hybrid DFT (HSE06) run on C32H26O6 [P-1] finished: computed band gap = 2.99 eV
hybrid DFT (HSE06) run on Rb2SnI2Cl2 [I4/mmm] finished: computed band gap = 1.90 eV
hybrid DFT (HSE06) run on RbPt2Se3 [R-3m] finished: computed band gap = 1.68 eV
hybrid DFT (HSE06) run on CsAuHg [Pmma] finished: computed band gap = 0.00 eV
DFT (r2SCAN) run on V5Ru6As [Immm] finished: computed band gap = 0.00 eV
DFT (r2SCAN) run on Tl2SrCaF6 [P2_1/c] finished: computed band gap = 4.41 eV
hybrid DFT (HSE06) run on Ru2GeSb [Pmc2_1] finished: computed band gap = 0.00 eV
hybrid DFT (HSE06) run on Ba4BiAsBr2 [P2/m] finished: computed band gap = 1.26 eV
hybrid DFT (HSE06) run on Na3CaB5O10 [P-1] finished: computed band gap = 6.24 eV
hybrid DFT (HSE06) run on C12H8MoN2O4Zn [P2_1/m] finished: computed band gap = 3.48 eV
hybrid DFT (HSE06) run on Pd12Au3Ga [P4/mmm] finished: computed band gap = 0.00 eV
DFT (r2SCAN) run on Fe2CoPt8 [C2/m] finished: computed band gap = 0.00 eV